DFT results

orthorhombic Cd2Zn3S2Se3 (space group Imm2), (100) facet, 4.0 Å thin film / PBEsol / ionisation energy: 5.64 eV